DFT results

compound, symmetry, method, formation energy [eV per atom]
BaBi2, "Cmcm, no. 63", HSE, -0.7